Simulation summary

We ran PBEsol on TiWC (P3m1) and found that its volume is 12 Å³/atom.